DFT results

Q: What does r²SCAN give for LaGa(PO4)2 (space group P-3, No. 147)?
A: The quadrupole coupling size (Ga) is 7.75 MHz, the highest NQR line (Ga) is 3.87 MHz, the field gradient Vzz (P) is -0.68 ×10²¹ V/m² and the field gradient's asymmetry (P) is 0.00.

Q: What does r²SCAN+rVV10 give for Cs3RbK2Cl6 (space group C2/m)?
A: The quadrupole coupling size (K) is 0.778 MHz and the highest NQR line (K) is 0.390 MHz.